When ZnCdMgO₃ [#156] ([1-100] axis strained uniaxially by +1.5%) is calculated with DFT (PBE), the average transverse strain is -0.444 %.
We ran DFT (PBEsol) on Sr2ZrRuO6 [I4/m] (+2.4% uniaxial strain along [001]) and found that its average transverse strain is -0.640 %.